Within ωB97X-D3(BJ), gaseous SiMe3I⁺ (doublet, cation of: iodotrimethylsilane) is found to have a zero-point vibrational energy (ZPVE) of 3.045 eV.